| compound | space group | case | functional | remark | result |
|---|---|---|---|---|---|
| RuPtZnAl | F-43m | - | r2SCAN | - | length of lattice vector a 6.011 angstrom; mass per unit volume 11.88 g/cm3; mean nearest-neighbour distance 2.603 angstrom; separation of the closest pair of atoms 2.603 angstrom |
| fluorite-type purple plague | - | Ni at the Au position (NiAu), on 1 of 8 sublattice sites | r2SCAN | - | length of lattice vector a 5.963 angstrom; mean dopant-site bond length (CN = 8) 2.440 angstrom; ΔV/V (per-atom volumes) -2.112 % |
| YInSe3 | R3m | - | r2SCAN+D3(BJ) | - | length of lattice vector a 4.138 angstrom; c 28.98 angstrom |
| ScTiNi4Al2 | P4/mmm | Cd at the Al position (CdAl) (14-fold site), on 1 of 8 sublattice sites | r2SCAN | - | length of lattice vector a 4.195 angstrom; c 5.995 angstrom; mean dopant-site bond length (CN = 14) 2.833 angstrom; ΔV/V (per-atom volumes) 1.177 % |
| Zn2PBr | P-4m2 | S at the Br position (SBr), on 1 of 8 sublattice sites | r2SCAN | - | length of lattice vector a 3.993 angstrom; c 5.696 angstrom; mean dopant-site bond length (CN = 4) 2.347 angstrom; ΔV/V (per-atom volumes) -2.255 % |
| Ti6Ir7Al16 | Fm-3m | Ga at the Al position (GaAl) (13-fold site), on 1 of 16 sublattice sites | r2SCAN | - | length of lattice vector a 12.08 angstrom; mean dopant-site bond length (CN = 13) 2.852 angstrom; ΔV/V (per-atom volumes) 0.059 % |
| Be2Zn3SSe4 | I-4m2 | P at the S position (PS), on 1 of 5 sublattice sites | HSE06 | - | length of lattice vector a 3.825 angstrom; c 27.36 angstrom; mean dopant-site bond length (CN = 4) 2.257 angstrom; ΔV/V (per-atom volumes) 0.290 % |
| La4Pt3Ni | Pmm2 | Au at the Ni position (AuNi), on 1 of 4 sublattice sites | r2SCAN | - | length of lattice vector a 3.969 angstrom; cell length b 4.485 angstrom; c 11.26 angstrom; mean dopant-site bond length (CN = 9) 3.139 angstrom; ΔV/V (per-atom volumes) 1.138 % |
| Pb7Se4Te3 | Cm | - | PBEsol | - | length of lattice vector a 7.644 angstrom; cell length b 4.418 angstrom; c 25.38 angstrom |
| SiN2 | Pa-3 | Ag at the Si position (AgSi), on 1 of 16 sublattice sites | r2SCAN | - | length of lattice vector a 4.476 angstrom; mean dopant-site bond length (CN = 6) 2.061 angstrom; ΔV/V (per-atom volumes) 2.450 % |
| MgScNi | P31m | Co at the Ni position (CoNi) (9-fold site), on 1 of 9 sublattice sites | r2SCAN | - | length of lattice vector a 6.997 angstrom; c 3.707 angstrom; mean dopant-site bond length (CN = 9) 2.740 angstrom; ΔV/V (per-atom volumes) -0.282 % |
| Cu3SbS4 | Pmn21 | Ge substituting for Cu (site 2 of 2), 1 in 12 | r2SCAN | - | length of lattice vector a 7.536 angstrom; cell length b 6.632 angstrom; c 6.329 angstrom; mean dopant-site bond length (CN = 4) 2.257 angstrom; ΔV/V (per-atom volumes) 2.063 % |
| BaMgZn2Ga2 | P-3m1 | - | r2SCAN | - | length of lattice vector a 4.401 angstrom; c 7.909 angstrom |
| NaCl-type KH | - | Rb atom occupying a K lattice site, 1/16 substitution | r2SCAN | - | length of lattice vector a 5.677 angstrom; mean dopant-site bond length (CN = 6) 2.907 angstrom; ΔV/V (per-atom volumes) 1.266 % |
| MnFe8Pt3 | P2/m | Ag substituting for Pt (next to 11 Fe and 1 Mn), 1 in 6 | PBEsol | not the ground state | length of lattice vector a 5.149 angstrom; cell length b 3.791 angstrom; c 8.147 angstrom; mean dopant-site bond length (CN = 12) 2.621 angstrom; ΔV/V (per-atom volumes) 0.550 % |
| beta-arsenic telluride | R-3m | Pb at the Te position (PbTe) (3-fold site), on 1 of 21 sublattice sites | r2SCAN+D3(BJ) | - | length of lattice vector a 4.052 angstrom; mean dopant-site bond length (CN = 3) 2.905 angstrom; ΔV/V (per-atom volumes) 0.159 % |